formula, space group, case, theory, result
Mg₂SSe, P4̄m2, -3% uniaxial strain along [100], PBEsol+D3(BJ), E_strained − E_unstrained 3.302 meV atom⁻¹; axial stress under uniaxial loading (tensile positive) -1.467 GPa
Ca₂S₂Se₂Zr, I4/mmm, -, DFT-r2SCAN, mean atomic volume 26 Å³ per atom